DFT results

| Formula | Symmetry | Functional | States at the Fermi level per eV per atom of its element (Zr 4d) | States at the Fermi level per eV per atom of its element (P 3p) | States at the Fermi level per eV per atom of its element (S 3p) |
|---|---|---|---|---|---|
| Zr2PS2 | R-3m | r²SCAN+rVV10 | 0.60 | 0.083 | 0.16 |